Simulation summary

O_{N}-Va_{N} in BN (F-43m, cubic) (charge +1, spin 1/2, about Cs symmetry, nucleus: B with 4 N at 1.55 to 1.57 Å, 2.61 Å from the atom with the most spin, mean of 2 alike) was studied in DD-PBE0 on HSE06 geometries (remark: this charge is never the stable one), where its isotropic ¹¹B hyperfine coupling constant equals 5.59 MHz, its b(¹¹B) (A∥ = a + 2b) equals 0.67 MHz, its nuclear quadrupole coupling constant of ¹¹B equals -0.14 MHz and its N↑ − N↓ in the atom's Voronoi cell equals 0.004 electrons.